| formula | system | functional | remark | quadrupole coupling C_Q of ¹⁷O [MHz] |
|---|---|---|---|---|
| low-density a-InGaZnO₄ (ρ = 5.24 g/cm³) | O atom (bonded to 2 Ga and 1 Zn; 2.90 Å from the defect) at interstitial H (charge -1; as H on metal; nearest metals Zn at 1.6 Å, In at 2.0 Å, Ga at 2.9 Å, Ga at 3.1 Å and In at 3.3 Å) | LAK on r2SCAN geometries | such values missed their lab check; a learned potential made the glass; usually not the lowest form at this charge | 5.59 |